r2SCAN run on MgNiPt5Au3 (space group Pmm2) finished: energy of formation = -0.23 eV per atom
r2SCAN run on Be4 P1 Pd5 (space group #65) finished: energy of formation = -0.48 eV per atom
r2SCAN+U run on Cd1 Mg8 Mo15 O32 (space group #8) finished: energy of formation = -2.22 eV per atom
r2SCAN+rVV10 run on Ga6 La4 O15 (space group #46) finished: energy of formation = -2.83 eV per atom